Calculated properties

Crystal, Space group, Functional, Result
Ba2Ag2Al, Immm, r2SCAN, average DOS within approximately ±0.2 eV of the Fermi level 0.674 states/eV per atom
InCo2Ti, Fm-3m, LDA, E_form -0.3 eV atom⁻¹